Simulation summary

PET-MAD-S 1.6+D3(BJ) (machine-learned potential) predicts that a freestanding sheet of WMoS2Se2 (uniaxial strain εxx = +0.8%, x ∥ shortest lattice vector) has a strain energy per atom of 0.778 meV/atom and a uniaxial stress (tension positive) of 0.985 N/m.

PBE+D3(BJ) gives Janus PtSSe (under biaxial strain of +0.8% in the (0001) plane) a strain energy per atom of 1.569 meV/atom and a mean in-plane stress σ∥ (positive = tensile) of 1.733 GPa.

MACE-MPA-0 (machine-learned potential) gives Re3Ir (I4/mmm) (under biaxial strain of +2% in the (001) plane) a strain energy per atom of 20.92 meV/atom and a mean in-plane stress σ∥ (positive = tensile) of 10.98 GPa.

PBEsol gives BaSrHf2O6 (P4/mmm) (+2.4% uniaxial strain along [001], other dimensions held) a strain energy per atom of 7.978 meV/atom and a stress along the uniaxial loading direction (positive for tension) of 7.571 GPa.

PBE gives Na4SiO4 (P-1) (-2% [010] uniaxial strain) a strain energy per atom of 1.499 meV/atom and a stress along the uniaxial loading direction (positive for tension) of -1.769 GPa.

r2SCAN predicts that ordered ZnS0.5Se0.5 (P3m1) (under biaxial strain of +3% in the (0001) plane) has a strain energy per atom of 16.11 meV/atom and a mean in-plane stress σ∥ (positive = tensile) of 3.847 GPa.

PBE gives ordered Sc0.8In0.2N (R-3m) (under biaxial strain of +0.8% in the (0001) plane) a strain energy per atom of 1.947 meV/atom and a mean in-plane stress σ∥ (positive = tensile) of 3.478 GPa.

r2SCAN gives ordered In0.5Al0.5Sb (P3m1) (under biaxial strain of +1% in the (0001) plane) a strain energy per atom of 2.192 meV/atom and a mean in-plane stress σ∥ (positive = tensile) of 1.064 GPa.